non-crystalline SiO2 with 4.1 surface OH groups per square nanometer, reaction OH* + Hhfac → hfac* + H2O (Hhfac = hexafluoroacetylacetone (enol)), 1.45 nm² cell by r2SCAN+rVV10 (remark: this method missed its lab check on barriers; one patch of a glass that a learned potential made; the slab has a lower form) -> reaction barrier from the adsorbed state 1.14 eV, TS energy relative to separated reactants 0.22 eV
stepped H-terminated 4H-SiC(000-1) surface with bilayer-high steps, reaction SiCl2(g) + H* → SiHCl2* (insertion in a surface bond) at a surface Si atom at a step's edge, 2.62 nm² cell by HSE06-D3(BJ)//r2SCAN+rVV10 (remark: not checked against measurements) -> energy barrier measured from the adsorbed state 0.95 eV, transition state energy with respect to the isolated reactants 0.00 eV, backward reaction barrier 1.89 eV
Si(100)-(2×1), with one Cl on each dimer atom, reaction MoO2Cl2 → MoOCl* + O* + Cl* (in which further bonds part too, opening one of the surface's Si-Si bonds, with one of its O inserted into a bond of the surface), 1.18 nm² cell by rev-vdW-DF2//r2SCAN+rVV10 (remark: r2SCAN+rVV10 missed its lab check on barriers; a lower path may exist; a structure isn't fully relaxed; its electronic state is in doubt; other bonds change too; the saddle may be that of another motion) -> reaction barrier from the adsorbed state 1.63 eV, TS energy relative to separated reactants 1.37 eV, highest barrier measured from an on-path minimum 1.61 eV
non-crystalline Al2O3 with 7.2 surface OH groups per square nanometer, reaction OH* + triazole → C2H2N3* + H2O (triazole = 1,2,4-triazole), 1.11 nm² cell by optB88-vdW//r2SCAN+rVV10 (remark: r2SCAN+rVV10 missed its lab check on barriers; a lower path may exist; includes a surface proton's move; one patch of a glass that a learned potential made; other bonds change too; the slab has a lower form) -> reaction barrier from the adsorbed state 1.19 eV
a-Si3N4 surface bearing 4.3 NH2 groups and 4.3 NH groups per nm², reaction N-H* + MoCl5 → N-MoCl4* + HCl at a full inhibitor layer of 2,2,6,6-tetramethyl-3,5-heptanedione (enol) (bound by Hthd + NH2* → C11H19O2* + NH3; 1.7 per nm²), less one molecule per cell,, 1.16 nm² cell by r2SCAN+rVV10 (remark: not checked against measurements; an unconfirmed saddle; its edge-sharing tetrahedra may be unusually reactive; one patch of a glass that a learned potential made; the adsorbed precursor is ionized, so this holds only at about one per cell; the reference layer relaxed to a lower form; the slab has a lower form) -> reaction barrier from the adsorbed state 0.11 eV
otherwise H-saturated Si(110), reaction SiH3CH3(g) → SiH2CH3* + H* (dissociative adsorption) at two bonded surface atoms (bare Ge and bare Ge), 1.25 nm² cell by RPBE//r2SCAN+rVV10 (remark: r2SCAN+rVV10 missed its lab check on barriers) -> energy barrier measured from the adsorbed state 0.79 eV, transition state energy with respect to the isolated reactants 0.97 eV, backward reaction barrier 1.85 eV, overall activation energy, largest rise from any state to a later one 0.97 eV